{"formula": "BiNiSe", "sg": "P213", "case": "neutral Bi-on-Ni antisite, 24-atom cell", "xc": "PBEsol+DMFT", "largest persistent d-electron local moment in the paramagnet [μ_B]": 0.100, "largest instantaneous d-shell magnetic moment [μ_B]": 0.996}
{"formula": "cubic perovskite MoBaO3", "case": "Se on the Mo site, 1 in 8", "xc": "PBEsol+DMFT", "largest persistent d-electron local moment in the paramagnet [μ_B]": 1.363, "largest instantaneous d-shell magnetic moment [μ_B]": 2.094}